Calculated properties

DFT-r2SCAN predicts that the (210) surface of Sr2InGe3 in Pnma has a work function of 3.64 eV.
the RPA on formation and cohesion (on r²SCAN's orbitals) predicts that trigonal Co₂BiO₆ in P-31m (remark: from ferromagnetic hcp Co) has a formation energy by the RPA of -0.99 eV per atom.